Mg2GeSiN4 (Pc), +0.75% uniaxial strain along [100] by LDA → ΔE vs. the undeformed cell 0.479 meV per atom, uniaxial stress (+ tensile, − compressive) 2.002 GPa
WO3 (Cmcm), +3.6% uniaxial strain along [001], other dimensions held by r²SCAN → ΔE vs. the undeformed cell 23.68 meV per atom, uniaxial stress (+ tensile, − compressive) 15.34 GPa
Mg2CdZnO4 (Pm), biaxially strained by +1.6% in the (001) plane by MACE-MPA-0 (machine-learned potential) → ΔE vs. the undeformed cell 2.987 meV per atom, mean in-plane normal stress in the tension-positive convention 2.242 GPa
Sn5Ge4Si (Cm), +3% uniaxial deformation along [010], cell otherwise fixed by PET-OMat-S (machine-learned potential) → ΔE vs. the undeformed cell 6.793 meV per atom, uniaxial stress (+ tensile, − compressive) 2.414 GPa
RuRhCo2Al4 (Pmm2), +1.6% uniaxial deformation along [010], cell otherwise fixed by PET-OMat-S (machine-learned potential) → ΔE vs. the undeformed cell 3.226 meV per atom, uniaxial stress (+ tensile, − compressive) 5.050 GPa
B1 AgCl, shear strain of +1.12% between the [110] and [001] directions by GGA-PBE → ΔE vs. the undeformed cell 0.056 meV per atom, shearing stress (τ) 0.070 GPa
HfTa4C5 (C2/m), shear strain of +3% between the [010] and [001] directions by PET-OMAD-S (machine-learned potential) → ΔE vs. the undeformed cell 6.675 meV per atom, shearing stress (τ) 6.420 GPa
GaAl4PAs4 (R3m), biaxially strained by -2% in the (0001) plane by GGA-PBE → ΔE vs. the undeformed cell 9.404 meV per atom, mean in-plane normal stress in the tension-positive convention -3.375 GPa